First-principles data

formula  space group  case  method  remark  formation enthalpy [eV per atom]  experimental value
Ba4AsBrCl4  Cm, No. 8  -  LAK  doubtful: it includes the strain energy of another functional's geometry  -2.5  -
ZnWF6  R-3, No. 148  -  DFT-PBEsol  -  -2.2  -
CdSn2As2  R-3m, No. 166  -  r²SCAN+rVV10  -  -0.1  -
Rb2I2BrCl  Cm  1 + 1 superlattice  r²SCAN+D3(BJ)  doubtful: it includes the strain energy of another functional's geometry  -1.6  -
In2GaPAs2  P3m1, No. 156  -  DFT-PBEsol  -  -0.2  -
Hg2SeTe  I-42d, No. 122  -  DFT-PBEsol  -  -0.2  -
SrCdO2  P4/mmm, No. 123  -  DFT-HSE06  -  -1.9  -
In3GaAlP5  Cm, No. 8  -  DFT (LDA)  -  -0.3  -
LiAgIn2Se2S2  C2, No. 5  -  MACE-MPA-0+D3(BJ) (machine-learned potential)  -  -0.7  -
Sr3Sc2O5S  P4/mmm  -  DFT (LDA)  doubtful: it includes the strain energy of another functional's geometry  -3.3  -
Cs3SO4Cl  P-43m, No. 215  -  SevenNet-0 (machine-learned potential)  -  -1.8  -
HfTa4  C2/m, No. 12  -  MACE-MPA-0 (machine-learned potential)  -  0.1  -
Pb2VO4  I4/mmm  -  rMS-RPBEl  -  -1.4  -
Ba2RuH6  Fm-3m, No. 225  -  DFT-HSE06  doubtful: it includes the strain energy of another functional's geometry  -0.7  -
LaYGaSi  F-43m, No. 216  -  DFT-PBEsol  -  -0.5  -
ScAuO2  R-3m, No. 166  -  SevenNet-0 (machine-learned potential)  -  -2.3  -
Y2O3  P63/mmc, No. 194  -  RPA@r²SCAN  -  -3.8  Y2O3 (C): formation enthalpy = -1905.3 kJ/mol, or -3.9494 eV/atom (298 K)
Ti2NAs  P63/mmc, No. 194  -  DFT-HSE06  -  -1.4  -
BeZnTe2  P3m1, No. 156  -  DFT-r2SCAN  -  -0.5  -
antiperovskite Lu3InN  Pm-3m  -  DFT-HSE06  -  -1.1  -
NbTaAl6  P4/mmm, No. 123  -  vdW-DF-cx  doubtful: it includes the strain energy of another functional's geometry  -0.4  -
Mn3Fe  Pm-3m  -  r²SCAN+rVV10  -  0.5  -
BaCa3Ge8  R32, No. 155  -  rev-vdW-DF2  doubtful: it includes the strain energy of another functional's geometry  -0.4  -
Zr3S3Se2Te  R3  -  r²SCAN+D3(BJ)  -  -1.6  -
CaZrB4  P6/mmm  -  DFT-r2SCAN  -  -0.6  -
In3Sn  Pm-3m, No. 221  -  BEEF-vdW  -  0.0  -
In2AlP2As  Cm, No. 8  -  DFT-PBEsol  -  -0.3  -
BaPtSn3  I4mm, No. 107  -  PET-OMat-S (machine-learned potential)  -  -0.7  -
RbTaF6  Fm-3m, No. 225  -  DFT-PBEsol  -  -3.3  -
Y3Si  Pm-3m, No. 221  -  DFT-PBEsol  -  -0.3  -
SrPbHf2S2O4  Cm, No. 8  -  DFT-PBEsol  -  -2.5  -
Ca4SeSF4  C2/m  -  DFT (LDA)  doubtful: it includes the strain energy of another functional's geometry  -3.3  -